Computed values

The etch step (*Si)(*SiH)2SiF + HF(g) → (*SiH)2SiF2 + *SiH (HF breaking the Si-Si back bond) on Si(110), with one H on each top Si atom (1.25 nm² cell) was studied in HSE06-D3(BJ)//r²SCAN+rVV10 with a ωB97M-V cluster correction (remark: r2SCAN+rVV10 missed its lab check on barriers), where its intrinsic activation barrier (referenced to the adsorbed reactants) equals 1.89 eV, its relative TS energy (separated reactants = 0) equals 1.63 eV and its back-reaction barrier equals 2.64 eV.